Relaxed structures from a DFT study of these cases:
- an O vacancy with added N near the interface of SiO2 on Si0.75Ge0.25(001) strained to Si
- an O vacancy near the interface of SiO2 on Si0.75Ge0.25(001) strained to Si

They can include metastable forms and reference structures, such as a clean host or a free molecule. Learned potentials proposed many of the starting structures, and made any amorphous part.

A periodic cell (Ge20H6NO68Si113, net moment 1 μB), relaxed in r2SCAN:
208
Lattice="10.8886 0 0 0 10.8886 0 0.5327 0.1803 30.2467" pbc="T T T"
O 2.833 8.213 0.142
O 8.35 2.725 0.237
Si 4.426 4.12 0.619
Si 1.672 7.118 0.571
Si 3.953 9.333 0.622
Si 1.305 1.285 0.683
Si 7.276 1.576 0.741
Si 7.477 7.39 0.748
Si 9.168 9.113 0.741
Si 9.461 3.797 0.824
Si 2.838 5.433 1.821
Si 5.608 8.222 1.929
Si 2.853 0.061 1.96
Si 5.716 2.786 2.035
Si 8.347 5.542 1.961
Si 0.126 8.223 1.957
Si 8.326 10.87 2.082
Si 0.082 2.627 2.153
Si 4.231 6.794 3.236
Si 4.252 1.426 3.303
Si 1.536 4.094 3.293
Si 1.502 9.577 3.329
Si 7.03 4.167 3.381
Si 9.734 6.827 3.359
Si 6.885 9.573 3.388
Si 9.651 1.303 3.499
Si 2.911 8.199 4.641
Si 2.925 2.796 4.687
Ge 0.184 5.439 4.74
Ge 5.571 5.473 4.724
Si 8.339 8.216 4.694
Ge 5.551 0.053 4.77
Si 8.354 2.784 4.767
Ge 0.169 10.855 4.831
Ge 1.578 1.437 6.121
Si 4.239 4.109 6.143
Ge 1.576 6.863 6.112
Ge 6.984 6.866 6.116
Si 4.201 9.534 6.117
Ge 6.976 1.436 6.157
Si 9.711 4.093 6.156
Si 9.655 9.508 6.172
Si 0.196 2.773 7.532
Si 5.607 2.789 7.542
Si 2.921 5.487 7.529
Si 8.354 5.47 7.499
Si 0.166 8.191 7.522
Si 5.597 8.229 7.505
Si 2.904 10.921 7.511
Si 8.346 10.921 7.534
Si 4.249 1.413 8.865
Si 9.717 1.413 8.872
Si 1.568 4.121 8.884
Si 7.016 4.122 8.879
Si 9.688 6.835 8.864
Si 4.251 6.885 8.886
Si 1.529 9.576 8.854
Si 6.971 9.562 8.873
Si 8.35 8.21 10.231
Si 2.94 2.779 10.259
Si 8.414 2.794 10.257
Ge 5.63 5.487 10.255
Ge 11.054 5.47 10.263
Si 2.909 8.286 10.251
Ge 5.601 10.932 10.269
Ge 11.051 10.908 10.284
Ge 7.044 1.424 11.63
Ge 1.525 6.93 11.625
Ge 1.588 1.414 11.667
Si 4.283 4.122 11.652
Si 9.744 4.107 11.706
Ge 7.011 6.872 11.679
Si 9.66 9.532 11.652
Si 4.223 9.617 11.698
Si 2.929 5.55 12.943
Si 5.699 2.796 13.017
Si 5.598 8.256 13.024
Si 8.334 10.876 13.039
Si 0.255 2.768 13.082
Si 8.397 5.484 13.067
Si 10.999 8.225 13.071
Si 2.918 0.09 13.152
Si 9.731 1.342 14.335
Si 1.664 4.21 14.344
Si 4.244 6.899 14.344
Si 4.335 1.539 14.436
Si 7.059 4.131 14.416
Si 1.502 9.537 14.428
Si 6.925 9.563 14.429
Si 9.658 6.867 14.477
Si 3.562 3.462 15.575
Si 8.435 2.712 15.722
Ge 5.422 5.335 15.708
Ge 11.126 5.484 15.765
Si 2.818 8.122 15.765
Si 8.199 8.159 15.847
Si 11.039 10.89 15.785
Ge 5.581 10.967 15.858
O 1.186 1.081 16.519
Si 10.132 3.723 16.992
Si 7.269 1.216 17.11
Si 3.973 9.654 17.078
Si 1.76 6.559 17.241
Si 9.371 9.774 17.157
Ge 6.689 6.967 17.411
O 8.31 10.942 17.595
Si 0.833 2.149 17.713
H 3.029 10.59 17.748
Si 3.26 3.907 17.814
N 2.77 5.467 17.91
H 9.604 4.195 18.284
O 0.875 7.403 18.33
O 6.718 1.971 18.438
O 2.189 2.764 18.374
O 4.746 3.718 18.483
Si 5.266 8.518 18.619
O 9.762 9.043 18.569
O 10.934 1.235 18.808
O 7.33 4.425 19.131
O 9.401 6.432 19.126
Si 6.147 3.304 19.151
Si 10.44 7.691 19.179
Si 7.836 5.971 19.341
O 5.926 9.747 19.522
O 4.631 7.497 19.743
Si 10.768 1.162 20.406
O 5.807 2.979 20.686
O 10.875 8.035 20.703
O 9.187 1.092 20.788
O 7.64 6.266 20.946
O 0.57 10.676 20.939
O 0.568 2.477 21.015
Si 5.568 10.304 21.012
O 4.579 0.691 21.069
O 3.193 2.874 21.317
Si 4.446 7.587 21.352
Si 4.652 2.242 21.536
Si 10.833 9.354 21.638
O 1.495 4.851 21.683
O 2.924 7.172 21.701
O 6.938 10.773 21.709
O 4.814 9.103 21.806
Si 8.495 0.171 21.931
Si 1.705 3.235 21.86
O 9.273 9.644 21.984
O 5.415 6.584 22.165
Si 6.92 6.049 22.385
Si 2.241 5.985 22.558
O 6.921 4.493 22.858
O 0.762 9.09 23.001
O 5.155 2.447 23.07
O 8.685 0.943 23.33
O 3.418 5.197 23.345
O 1.479 2.738 23.381
O 7.599 6.914 23.584
O 1.274 6.613 23.688
Si 6.155 3.459 23.852
H 1.963 3.165 24.095
Si 0.598 7.995 24.174
O 9.935 7.708 24.421
O 7.174 2.563 24.731
Si 8.052 1.205 24.778
O 5.305 4.354 24.903
Si 3.885 5.107 24.875
Si 8.507 7.184 24.895
O 7.144 10.802 25.188
O 4.014 6.572 25.537
O 1.252 8.54 25.535
O 2.725 4.198 25.559
O 8.688 5.791 25.725
O 9.289 1.433 25.797
O 7.898 8.332 25.878
O 5.39 8.84 25.963
H 2.76 10.531 25.971
Si 6.849 9.536 26.158
O 0.742 2.695 26.429
Si 4.497 7.657 26.638
Si 2.083 9.403 26.619
Si 10.134 2.246 26.899
Si 2.027 3.567 26.865
O 9.335 3.622 27.238
Si 8.957 5.203 27.207
O 3.192 8.386 27.267
O 3.121 2.621 27.586
O 5.301 4.158 27.648
O 1.077 9.99 27.749
O 6.927 10.151 27.668
O 1.646 4.798 27.833
O 5.362 6.838 27.751
O 10.187 6.046 27.886
O 5.393 1.456 27.956
O 10.334 1.215 28.143
O 7.6 5.405 28.058
Si 4.582 2.825 28.242
Si 6.014 5.465 28.314
Si 6.171 0.241 28.709
Si 0.58 5.567 28.764
Si 11.027 10.784 28.794
O 9.928 9.753 29.408
O 1.373 6.779 29.49
O 5.107 10.23 29.536
H 7.733 7.338 29.559
O 7.244 0.948 29.686
O 4.443 3.12 29.835
O 10.916 4.504 29.84
H 2.356 2.406 29.936
O 5.768 5.388 29.924
O 0.984 0.338 30.099

A periodic cell (Ge20H6NO68Si113, charge +1), relaxed in HSE06:
208
Lattice="10.8886 0 0 0 10.8886 0 0.5327 0.1803 30.2467" pbc="T T T"
O 2.812 8.206 0.168
O 8.309 2.728 0.266
Si 4.418 4.131 0.636
Si 1.656 7.11 0.602
Si 3.932 9.327 0.636
Si 1.286 1.288 0.71
Si 7.244 1.574 0.77
Si 9.427 3.794 0.843
Si 7.459 7.398 0.78
Si 9.154 9.125 0.761
Si 2.821 5.432 1.847
Si 5.578 8.219 1.949
Si 2.818 0.046 1.976
Si 8.313 5.54 1.984
Si 0.098 8.216 1.978
Si 5.679 2.782 2.061
Si 8.292 10.869 2.105
Si 0.038 2.615 2.169
Si 4.202 1.42 3.322
Si 1.494 4.085 3.302
Si 4.196 6.798 3.264
Si 6.986 4.17 3.408
Si 9.692 6.826 3.379
Si 1.464 9.573 3.354
Si 6.846 9.57 3.405
Si 9.605 1.305 3.527
Si 2.862 2.779 4.697
Ge 0.135 5.426 4.749
Si 2.865 8.195 4.658
Si 8.288 8.211 4.704
Ge 5.499 0.043 4.782
Si 8.303 2.783 4.786
Ge 5.516 5.47 4.753
Ge 0.119 10.849 4.848
Ge 1.521 6.854 6.122
Ge 6.931 6.871 6.144
Si 4.147 9.527 6.14
Ge 1.513 1.434 6.161
Ge 6.915 1.433 6.171
Si 4.157 4.095 6.151
Si 9.65 4.094 6.18
Si 9.594 9.505 6.184
Si 5.523 2.783 7.533
Si 2.835 5.46 7.537
Si 8.291 5.467 7.52
Si 5.532 8.226 7.53
Si 10.985 8.178 7.515
Si 2.844 10.904 7.532
Si 8.277 10.91 7.54
Si 10.999 2.769 7.564
Si 4.179 1.417 8.878
Si 9.619 1.405 8.9
Si 1.461 4.129 8.927
Si 6.92 4.112 8.871
Si 4.187 6.837 8.879
Si 9.623 6.845 8.882
Si 1.465 9.534 8.858
Si 6.908 9.568 8.902
Si 2.827 8.196 10.224
Si 8.28 8.206 10.244
Ge 5.538 0.066 10.285
Si 2.861 2.787 10.252
Si 8.261 2.78 10.258
Ge 5.563 5.471 10.273
Ge 10.931 5.479 10.321
Ge 10.977 10.879 10.255
Ge 1.506 1.397 11.624
Si 4.171 9.529 11.602
Ge 6.922 1.461 11.736
Si 4.2 4.112 11.672
Si 9.512 4.13 11.709
Ge 1.47 6.884 11.7
Ge 6.958 6.85 11.707
Si 9.588 9.538 11.656
Si 10.958 2.771 12.919
Si 2.888 5.487 13.028
Si 5.564 8.272 12.992
Si 2.859 10.86 12.989
Si 5.521 2.834 13.145
Si 10.91 8.225 13.071
Si 8.282 10.892 13.055
Si 8.188 5.449 13.219
Si 1.472 4.064 14.241
Si 9.636 1.452 14.313
Si 4.163 6.999 14.329
Si 4.249 1.272 14.363
Si 1.417 9.617 14.364
Si 6.909 9.555 14.424
Si 9.63 6.83 14.489
Si 6.722 4.187 14.702
Si 2.709 2.534 15.524
Si 11.1 0.233 15.682
Ge 11.137 5.44 15.733
Si 2.768 8.278 15.687
Si 8.317 2.741 15.765
Si 8.293 8.256 15.803
Ge 5.624 10.937 15.911
Ge 5.238 5.851 16.11
O 1.39 1.493 16.381
Si 10.004 3.8 17
Si 2 6.484 16.974
N 3.437 5.457 17.055
Si 3.968 9.677 17.097
Si 9.578 9.822 17.062
Si 7.375 1.148 17.202
Si 3.429 3.782 17.396
Ge 6.848 7.228 17.508
Si 0.817 2.419 17.742
O 8.468 10.888 17.651
H 3.032 10.638 17.75
O 4.909 3.503 18.025
O 10.267 8.897 18.217
O 2.134 3.232 18.286
H 9.546 4.237 18.324
O 1.207 6.927 18.367
O 6.91 1.942 18.547
Si 5.307 8.625 18.649
O 11.157 1.309 18.771
Si 6.206 3.327 19.006
O 7.309 4.531 18.983
Si 10.744 7.554 19.03
O 9.532 6.45 19.059
Si 7.95 6.026 19.31
O 5.939 9.879 19.495
O 4.69 7.578 19.75
Si 10.874 1.213 20.38
O 5.644 3.204 20.494
O 11.103 8.072 20.518
O 9.291 1.122 20.733
O 7.777 6.247 20.913
O 0.672 10.718 20.867
O 4.654 0.804 20.997
O 0.591 2.567 20.98
Si 5.623 10.41 20.999
O 3.162 2.901 21.304
Si 4.655 2.355 21.45
Si 4.542 7.67 21.371
Si 10.929 9.353 21.492
O 7.021 10.846 21.646
O 1.555 4.937 21.697
O 3.04 7.215 21.73
O 9.34 9.608 21.722
Si 8.595 0.153 21.848
O 4.876 9.205 21.788
Si 1.707 3.317 21.872
O 5.565 6.695 22.134
Si 7.046 6.1 22.365
Si 2.332 6.043 22.592
O 6.987 4.548 22.825
O 5.235 2.531 22.939
O 0.764 9.092 22.895
O 8.818 0.792 23.302
O 1.444 2.808 23.372
O 3.492 5.22 23.357
O 7.755 6.948 23.546
O 1.367 6.693 23.701
Si 6.232 3.481 23.79
H 1.895 3.215 24.116
Si 0.668 8.079 24.148
O 10.03 7.765 24.485
O 7.268 2.523 24.561
Si 8.13 1.164 24.712
O 5.362 4.302 24.879
Si 3.954 5.085 24.892
Si 8.592 7.222 24.91
O 7.184 10.809 25.172
O 1.372 8.734 25.422
O 4.108 6.544 25.545
O 2.768 4.203 25.566
O 9.341 1.447 25.736
O 8.734 5.826 25.73
O 7.935 8.363 25.861
O 5.427 8.834 25.968
H 2.869 10.633 26.141
Si 6.875 9.555 26.159
O 0.767 2.709 26.406
Si 4.536 7.652 26.647
Si 2.143 9.462 26.641
Si 10.16 2.249 26.866
Si 2.043 3.58 26.87
O 9.351 3.621 27.198
Si 8.973 5.202 27.206
O 3.206 8.367 27.233
O 3.123 2.634 27.601
O 5.301 4.163 27.659
O 6.919 10.18 27.661
O 1.632 4.796 27.837
O 5.38 6.843 27.777
O 1.069 9.952 27.753
O 10.188 6.036 27.908
O 5.379 1.461 27.987
O 7.604 5.392 28.037
O 10.345 1.197 28.09
Si 4.58 2.835 28.263
Si 6.026 5.462 28.331
Si 6.156 0.241 28.729
Si 0.573 5.55 28.791
Si 11.029 10.781 28.785
O 9.93 9.775 29.434
O 1.368 6.749 29.526
H 7.716 7.335 29.594
O 5.101 10.214 29.55
O 7.217 0.941 29.719
O 4.429 3.142 29.847
O 10.891 4.492 29.86
O 5.784 5.377 29.938
H 2.377 2.441 30.018
O 0.998 0.371 30.063

A periodic cell (Ge20H6NO68Si113, charge -1), relaxed in HSE06:
208
Lattice="10.8886 0 0 0 10.8886 0 0.5327 0.1803 30.2467" pbc="T T T"
O 2.839 8.208 0.168
O 8.343 2.729 0.265
Si 4.433 4.13 0.64
Si 1.68 7.113 0.601
Si 1.31 1.282 0.707
Si 3.954 9.329 0.654
Si 7.274 1.577 0.767
Si 7.487 7.396 0.786
Si 9.179 9.119 0.771
Si 9.455 3.797 0.856
Si 2.848 5.438 1.844
Si 2.846 0.053 1.983
Si 8.349 5.543 1.99
Si 0.132 8.219 1.978
Si 5.612 8.223 1.953
Si 5.713 2.786 2.052
Si 8.325 10.873 2.1
Si 0.08 2.622 2.169
Si 4.247 1.427 3.319
Si 1.539 4.091 3.306
Si 4.234 6.797 3.261
Si 7.028 4.166 3.401
Si 9.735 6.829 3.38
Si 1.501 9.572 3.355
Si 6.888 9.575 3.407
Si 9.649 1.303 3.52
Si 2.926 2.799 4.696
Ge 5.569 5.472 4.739
Si 2.912 8.2 4.654
Si 8.34 8.22 4.703
Ge 5.549 0.056 4.781
Si 8.355 2.786 4.776
Ge 0.187 5.438 4.75
Ge 0.166 10.854 4.845
Ge 1.578 1.442 6.132
Ge 1.577 6.865 6.125
Ge 6.985 6.87 6.128
Si 4.2 9.534 6.131
Ge 6.975 1.44 6.169
Si 4.236 4.109 6.159
Si 9.711 4.093 6.168
Si 9.651 9.508 6.187
Si 0.194 2.777 7.537
Si 5.605 2.793 7.546
Si 2.919 5.489 7.533
Si 8.354 5.472 7.499
Si 0.162 8.193 7.525
Si 5.596 8.233 7.508
Si 2.905 10.926 7.512
Si 8.344 10.923 7.537
Si 4.25 1.415 8.868
Si 9.715 1.414 8.877
Si 1.57 4.121 8.889
Si 7.02 4.122 8.881
Si 9.688 6.834 8.866
Si 4.249 6.887 8.888
Si 1.53 9.58 8.853
Si 6.972 9.562 8.877
Ge 5.628 5.488 10.242
Si 8.351 8.211 10.22
Si 2.908 8.295 10.237
Si 2.942 2.781 10.25
Si 8.415 2.798 10.251
Ge 11.054 5.471 10.256
Ge 5.601 10.934 10.262
Ge 11.05 10.91 10.278
Ge 7.044 1.426 11.629
Si 4.284 4.122 11.645
Ge 1.526 6.938 11.616
Si 9.66 9.53 11.645
Ge 1.591 1.415 11.664
Si 9.747 4.107 11.703
Ge 7.01 6.872 11.669
Si 4.219 9.62 11.692
Si 2.935 5.562 12.914
Si 5.692 2.798 13.006
Si 8.393 5.483 13.041
Si 5.594 8.26 12.998
Si 8.337 10.874 13.023
Si 2.916 0.089 13.141
Si 0.261 2.778 13.068
Si 10.997 8.229 13.056
Si 9.741 1.339 14.315
Si 1.686 4.217 14.319
Si 4.243 6.907 14.321
Si 4.336 1.536 14.428
Si 7.06 4.13 14.395
Si 1.504 9.534 14.421
Si 6.926 9.556 14.406
Si 9.658 6.855 14.453
Si 3.572 3.468 15.553
Si 8.434 2.703 15.686
Ge 5.409 5.324 15.668
Ge 11.135 5.485 15.725
Si 2.813 8.111 15.752
Si 8.187 8.143 15.814
Si 11.033 10.884 15.763
Ge 5.583 10.956 15.832
O 1.163 1.056 16.54
Si 10.129 3.724 16.941
Si 7.275 1.206 17.077
Si 3.976 9.643 17.056
Si 9.361 9.757 17.107
Si 1.767 6.532 17.212
Ge 6.67 6.949 17.386
O 8.311 10.929 17.561
Si 0.821 2.162 17.695
H 3.035 10.582 17.721
Si 3.257 3.905 17.782
N 2.801 5.469 17.884
H 9.59 4.212 18.223
O 0.87 7.359 18.311
O 6.731 1.968 18.406
O 2.177 2.771 18.352
O 4.744 3.692 18.457
O 9.768 9.02 18.512
Si 5.259 8.508 18.603
O 10.907 1.293 18.819
Si 6.142 3.289 19.121
O 7.319 4.416 19.127
O 9.388 6.428 19.125
Si 10.437 7.677 19.139
Si 7.824 5.962 19.323
O 5.915 9.736 19.516
O 4.635 7.498 19.747
Si 10.757 1.187 20.407
O 5.798 2.957 20.657
O 10.873 8.049 20.659
O 9.181 1.116 20.811
O 7.634 6.248 20.936
O 0.554 10.69 20.914
Si 5.562 10.297 20.998
O 4.57 0.679 21.066
O 0.562 2.48 21.051
O 3.189 2.865 21.328
Si 4.456 7.588 21.35
Si 4.65 2.231 21.517
Si 10.822 9.36 21.593
O 1.501 4.847 21.712
O 2.938 7.165 21.707
O 6.932 10.773 21.693
O 4.814 9.104 21.807
Si 8.486 0.166 21.922
Si 1.71 3.232 21.878
O 9.263 9.64 21.942
O 5.431 6.603 22.176
Si 6.931 6.05 22.378
Si 2.245 5.993 22.568
O 6.908 4.498 22.861
O 5.16 2.44 23.047
O 0.742 9.098 22.963
O 8.675 0.896 23.342
O 1.498 2.735 23.4
O 3.413 5.211 23.369
O 7.631 6.899 23.579
O 1.271 6.639 23.68
Si 6.147 3.45 23.839
H 1.966 3.178 24.111
Si 0.599 8.025 24.153
O 9.943 7.739 24.439
O 7.172 2.554 24.706
Si 8.048 1.2 24.78
O 5.288 4.319 24.903
Si 3.886 5.1 24.891
Si 8.518 7.195 24.896
O 7.136 10.813 25.223
O 1.274 8.595 25.491
O 2.716 4.21 25.581
O 4.042 6.558 25.554
O 8.714 5.814 25.739
O 9.289 1.454 25.786
O 7.888 8.341 25.868
O 5.388 8.838 25.993
H 2.783 10.555 26.015
Si 6.844 9.54 26.181
O 0.746 2.694 26.448
Si 2.084 9.415 26.619
Si 4.497 7.65 26.656
Si 10.133 2.249 26.9
Si 2.027 3.571 26.886
O 9.341 3.63 27.234
Si 8.968 5.212 27.217
O 3.176 8.373 27.255
O 3.13 2.634 27.599
O 5.319 4.153 27.665
O 1.06 9.98 27.74
O 6.915 10.151 27.69
O 5.352 6.832 27.773
O 1.635 4.789 27.858
O 10.193 6.043 27.91
O 5.385 1.455 27.99
O 7.602 5.418 28.05
O 10.322 1.199 28.126
Si 4.587 2.832 28.265
Si 6.021 5.464 28.331
Si 6.168 0.242 28.741
Si 0.579 5.561 28.797
Si 11.027 10.783 28.796
O 9.943 9.759 29.436
O 1.383 6.762 29.521
H 7.749 7.335 29.598
O 5.112 10.229 29.57
O 7.242 0.953 29.708
O 4.439 3.143 29.848
O 10.904 4.506 29.867
O 5.785 5.383 29.937
H 2.393 2.413 29.989
O 1.005 0.363 30.071

A periodic cell (Ge20H6NO68Si113, charge -1), relaxed in HSE06:
208
Lattice="10.8886 0 0 0 10.8886 0 0.5327 0.1803 30.2467" pbc="T T T"
O 2.829 8.186 0.176
O 8.331 2.707 0.273
Si 4.414 4.122 0.643
Si 1.672 7.091 0.615
Si 1.291 1.268 0.719
Si 3.946 9.309 0.651
Si 7.254 1.562 0.776
Si 7.47 7.375 0.785
Si 9.159 9.105 0.762
Si 9.447 3.773 0.859
Si 2.83 5.414 1.864
Si 2.826 0.024 1.984
Si 8.329 5.518 1.987
Si 0.106 8.193 1.977
Si 5.593 8.197 1.958
Si 5.684 2.764 2.058
Si 8.297 10.845 2.105
Si 0.058 2.596 2.186
Si 4.217 1.396 3.328
Si 1.514 4.061 3.323
Si 4.216 6.772 3.273
Si 7.003 4.141 3.404
Si 9.709 6.8 3.386
Si 1.476 9.54 3.355
Si 6.862 9.545 3.417
Si 9.62 1.271 3.527
Si 2.884 2.752 4.715
Si 2.879 8.165 4.662
Si 8.305 8.181 4.715
Si 8.317 2.75 4.783
Ge 0.15 5.402 4.764
Ge 5.542 5.438 4.752
Ge 0.129 10.811 4.847
Ge 5.513 10.906 4.792
Ge 1.544 6.827 6.135
Si 4.16 9.494 6.144
Ge 1.526 1.388 6.155
Ge 6.936 1.404 6.179
Si 4.197 4.068 6.161
Si 9.669 4.051 6.181
Ge 6.953 6.832 6.151
Si 9.615 9.467 6.196
Si 2.878 5.438 7.54
Si 8.312 5.419 7.524
Si 11.008 8.145 7.535
Si 5.547 8.186 7.529
Si 2.85 10.864 7.535
Si 8.298 10.877 7.546
Si 11.02 2.719 7.558
Si 5.553 2.75 7.554
Si 4.19 1.373 8.871
Si 9.642 1.362 8.913
Si 1.522 4.062 8.888
Si 6.956 4.075 8.901
Si 4.207 6.822 8.908
Si 9.657 6.781 8.882
Si 1.482 9.506 8.889
Si 6.92 9.527 8.89
Si 8.296 8.153 10.212
Si 2.888 2.735 10.264
Si 8.305 2.735 10.29
Ge 5.575 5.431 10.289
Ge 11.014 5.394 10.268
Si 2.851 8.188 10.273
Ge 5.529 10.898 10.267
Ge 10.998 10.856 10.295
Si 9.596 9.461 11.636
Ge 1.537 1.374 11.675
Ge 6.893 1.405 11.702
Si 4.22 4.059 11.693
Si 9.666 4.051 11.696
Ge 1.519 6.78 11.681
Ge 6.975 6.829 11.693
Si 4.165 9.554 11.677
Si 10.932 8.098 13.001
Si 5.544 8.221 12.999
Si 8.225 10.806 12.98
Si 11.05 2.721 13.054
Si 2.919 5.419 13.075
Si 8.341 5.422 13.071
Si 2.863 10.901 13.118
Si 5.536 2.769 13.156
Si 9.613 1.273 14.234
Si 1.431 9.426 14.291
Si 1.558 4.059 14.425
Si 4.266 6.874 14.386
Si 6.868 9.52 14.423
Si 6.986 4.13 14.472
Si 9.641 6.783 14.48
Si 4.167 1.42 14.553
Si 10.887 10.717 15.565
Si 8.381 2.649 15.664
Si 2.775 8.135 15.69
Ge 11.116 5.453 15.817
Ge 5.759 5.687 15.832
Si 8.245 8.182 15.782
Ge 5.563 10.914 15.896
Si 3.051 2.994 15.956
O 1.042 0.835 16.313
Si 10.094 3.624 16.92
Si 7.302 1.168 17.118
Si 4.193 4.626 17.145
Si 3.945 9.585 17.07
Si 9.387 9.725 17.056
Si 1.858 6.567 17.184
Si 0.809 1.998 17.411
O 2.328 2.561 17.417
Ge 6.916 7.147 17.486
O 8.36 10.896 17.573
N 3.068 5.643 17.758
H 3.034 10.522 17.781
O 5.116 3.892 18.286
H 9.641 3.976 18.278
O 1.038 7.334 18.377
O 9.892 8.988 18.43
O 6.9 1.98 18.473
Si 5.324 8.546 18.601
O 11.179 1.258 18.759
Si 6.38 3.377 19.098
O 7.596 4.456 19.179
O 9.582 6.434 19.211
Si 10.591 7.713 19.15
Si 8.009 6.022 19.377
O 5.903 9.862 19.437
O 4.802 7.543 19.798
Si 10.916 1.283 20.34
O 5.878 3.101 20.6
O 11.011 8.183 20.646
O 9.334 1.237 20.734
O 0.681 2.641 20.888
Si 5.63 10.432 20.926
O 4.634 0.81 21.008
O 7.727 6.334 20.967
O 0.688 10.82 20.96
O 3.275 3.014 21.229
Si 4.725 2.366 21.441
Si 4.588 7.703 21.388
O 7.033 10.931 21.532
O 1.596 5 21.64
Si 10.916 9.482 21.589
O 3.062 7.305 21.743
Si 8.58 0.297 21.823
Si 1.797 3.382 21.772
O 4.943 9.237 21.789
O 9.342 9.763 21.86
O 5.542 6.731 22.254
Si 7.03 6.137 22.412
Si 2.333 6.113 22.546
O 6.98 4.584 22.891
O 5.207 2.551 22.983
O 0.763 9.205 22.994
O 8.699 0.99 23.272
O 1.542 2.846 23.275
O 3.461 5.286 23.361
O 1.333 6.738 23.645
O 7.767 6.973 23.594
Si 6.189 3.52 23.826
H 1.989 3.262 24.015
Si 0.675 8.112 24.168
O 10.046 7.799 24.545
Si 8.07 1.231 24.725
O 7.182 2.58 24.687
O 5.316 4.364 24.899
Si 3.909 5.138 24.888
Si 8.606 7.247 24.943
O 7.178 10.824 25.166
O 1.413 8.679 25.472
O 2.731 4.233 25.551
O 4.046 6.582 25.581
O 9.309 1.468 25.739
O 8.751 5.849 25.765
O 7.945 8.386 25.899
O 5.434 8.84 25.969
H 2.856 10.643 26.139
Si 6.877 9.574 26.157
O 0.757 2.694 26.396
Si 4.539 7.672 26.666
Si 2.156 9.467 26.664
Si 2.028 3.581 26.846
Si 10.149 2.248 26.865
O 9.364 3.629 27.217
Si 8.978 5.208 27.231
O 3.244 8.417 27.293
O 3.121 2.643 27.573
O 5.304 4.16 27.664
O 6.913 10.2 27.659
O 1.613 4.783 27.829
O 5.393 6.843 27.776
O 1.074 9.961 27.765
O 5.357 1.458 28.002
O 10.182 6.038 27.955
O 10.335 1.188 28.085
O 7.604 5.381 28.055
Si 4.566 2.84 28.26
Si 6.025 5.458 28.337
Si 6.151 0.245 28.738
Si 0.58 5.535 28.809
Si 11.018 10.778 28.792
O 9.925 9.76 29.429
O 1.395 6.726 29.531
H 7.724 7.317 29.597
O 5.114 10.204 29.564
O 7.222 0.95 29.711
O 4.403 3.152 29.841
O 10.916 4.466 29.874
O 5.776 5.372 29.942
H 2.382 2.4 30.006
O 0.972 0.367 30.078
